First-principles data

| Compound | Space group | Method | Remark | Result |
|---|---|---|---|---|
| SrBiIn2O6 | R3 | r2SCAN | - | elastic constant C$_{11}$ 226 GPa; elastic constant C$_{12}$ 124 GPa; elastic constant C$_{13}$ 81.1 GPa; elastic constant C$_{33}$ 155 GPa; elastic constant C$_{44}$ 48.8 GPa; elastic constant C$_{14}$ 4.0 GPa |
| ZnCu$_4$Ti$_3$ | #123 | r2SCAN | - | elastic constant C$_{11}$ 193 GPa; elastic constant C$_{12}$ 94.2 GPa; elastic constant C$_{13}$ 128 GPa; elastic constant C$_{33}$ 162 GPa; elastic constant C$_{44}$ 92.9 GPa; elastic constant C$_{66}$ 42.7 GPa |
| RbEr(SeO3)Cl2 | P21/c | r2SCAN | - | elastic constant C$_{11}$ 103 GPa; elastic constant C$_{12}$ 26.0 GPa; elastic constant C$_{13}$ 10.1 GPa; elastic constant C$_{22}$ 100 GPa; elastic constant C$_{23}$ 7.4 GPa; elastic constant C$_{33}$ 31.0 GPa |
| thorium | #229 | r2SCAN | elastically unstable | elastic constant C$_{11}$ 34.1 GPa; elastic constant C$_{12}$ 72.6 GPa; elastic constant C$_{44}$ 38.1 GPa |
| C$_8$H$_8$N$_4$S | #2 | r²SCAN+rVV10 | - | elastic constant C$_{11}$ 26.7 GPa; elastic constant C$_{12}$ 10.5 GPa; elastic constant C$_{13}$ 11.1 GPa; elastic constant C$_{22}$ 19.5 GPa; elastic constant C$_{23}$ 5.8 GPa; elastic constant C$_{33}$ 42.8 GPa |
| tin tetrabromide | #14 | r²SCAN+rVV10 | - | elastic constant C$_{11}$ 14.8 GPa; elastic constant C$_{12}$ 5.1 GPa; elastic constant C$_{13}$ 4.9 GPa; elastic constant C$_{22}$ 15.1 GPa; elastic constant C$_{23}$ 4.9 GPa; elastic constant C$_{33}$ 15.2 GPa |
| La5Co2 | C2/c | r2SCAN | - | elastic constant C$_{11}$ 58.7 GPa; elastic constant C$_{12}$ 23.4 GPa; elastic constant C$_{13}$ 26.5 GPa; elastic constant C$_{22}$ 57.9 GPa; elastic constant C$_{23}$ 24.2 GPa; elastic constant C$_{33}$ 63.8 GPa |
| InTi$_2$Hf$_3$ | #65 | r2SCAN | - | elastic constant C$_{44}$ 72.4 GPa; elastic constant C$_{55}$ 76.0 GPa; elastic constant C$_{66}$ 30.0 GPa |
| Zr3ZnS | Cmcm | r2SCAN | - | elastic constant C$_{11}$ 159 GPa; elastic constant C$_{12}$ 119 GPa; elastic constant C$_{13}$ 80.5 GPa; elastic constant C$_{22}$ 128 GPa; elastic constant C$_{23}$ 103 GPa; elastic constant C$_{33}$ 208 GPa |
| Hf$_3$Sb | #82 | r2SCAN | - | elastic constant C$_{11}$ 195 GPa; elastic constant C$_{12}$ 106 GPa; elastic constant C$_{13}$ 71.0 GPa; elastic constant C$_{33}$ 213 GPa; elastic constant C$_{44}$ 54.4 GPa; elastic constant C$_{66}$ 59.3 GPa |
| In$_4$Zn$_2$Ba$_3$ | #12 | r2SCAN | - | elastic constant C$_{46}$ -0.9 GPa |
| Au$_3$LaCa$_2$ | #65 | r2SCAN | - | elastic constant C$_{44}$ 26.9 GPa; elastic constant C$_{55}$ 26.3 GPa; elastic constant C$_{66}$ 23.8 GPa |
| Bi$_2$Ti$_3$P$_6$O$_{24}$ | #146 | r2SCAN | - | elastic constant C$_{11}$ 97.7 GPa; elastic constant C$_{12}$ 25.8 GPa; elastic constant C$_{13}$ 49.0 GPa; elastic constant C$_{33}$ 100 GPa; elastic constant C$_{44}$ 38.8 GPa; elastic constant C$_{14}$ 7.0 GPa |
| MnLaGeO$_5$ | #2 | r²SCAN+U | - | elastic constant C$_{24}$ 16.0 GPa; elastic constant C$_{25}$ 1.8 GPa; elastic constant C$_{26}$ -9.2 GPa; elastic constant C$_{34}$ -13.1 GPa; elastic constant C$_{35}$ -24.3 GPa; elastic constant C$_{36}$ -4.8 GPa |
| ZnRhBa$_2$ | #194 | r²SCAN+rVV10 | - | elastic constant C$_{11}$ 47.9 GPa; elastic constant C$_{12}$ 30.1 GPa; elastic constant C$_{13}$ 7.8 GPa; elastic constant C$_{33}$ 25.7 GPa; elastic constant C$_{44}$ 1.4 GPa |
| Zr$_2$HfScP$_4$ | #10 | r2SCAN | - | elastic constant C$_{46}$ 39.6 GPa |